r2SCAN+rVV10 gives Ge1 Li1 Nb1 O5(102) surface (Pnma) a surface energy of 1.13 J/m².

PBEsol predicts that K1 Po4 Te3 (Pm-3m) has a magnetic moment of 0.00 μB per atom.

r2SCAN+rVV10 gives WSBr (F-43m) a formation energy of -0.71 eV per atom.

r2SCAN+rVV10 predicts that Ga1 K1 Te2 (I4/mcm) has a lowest optical vibration at Γ of 63 cm⁻¹ and a highest vibration at Γ, with the longitudinal shift of 229 cm⁻¹.

r2SCAN+rVV10 gives the (001) surface of NaScSe (P4/nmm) a work function of 3.33 eV.

r²SCAN gives Ni1 Ti1 Zn2 (Fm-3m) a formation energy of -0.23 eV per atom.

r2SCAN+rVV10 gives Ge1 Sn2 Te3 (Cmc2_1) a bulk modulus of 25 GPa.

r2SCANh gives K2AgAuS2 (C2/m) a formation energy of -0.86 eV per atom.

r²SCAN predicts that Co3 Mn1 (P4/mmm) has a density of 8.35 g/cm³, an energy above competing phases of -7 meV/atom, a cohesive energy of 4.48 eV/atom and a states at Fermi level of 0.47 per eV per atom.

PBEsol+U, of the electrons alone, at long wavelengths gives Mn1 O6 V2 (Pbcn) a refractive index of 2.816 and a birefringence of 0.263.

r2SCAN+rVV10 predicts that O8 S6 Si4 W3 (P-1) has a volume of 15.8 Å³ per atom.

r2SCAN+U gives Fe1 O16 Sb1 Ti6 (Pmmm) a bulk modulus of 227 GPa.

derived from Berry phases for the Born charges (r2SCAN+U) predicts that Sr4CrV3O12 (Cmmm) has a largest principal Born charge of V of 11.17 e.

r²SCAN gives Al1 Ir1 Si6(10-14) surface (R-3m) a work function of 4.44 eV.

the Bethe-Salpeter equation (on r2SCAN's bands, from G0W0's gap), with any spin-orbit correction predicts that Ca1 Na2 Nb4 O8 (Cmce) has a photon energy of the first bright exciton, with its try's spin-orbit shift of 2.14 eV.

r2SCAN+rVV10 gives CdGa2GeAs4 (P2221) a volume of 23.7 Å³ per atom.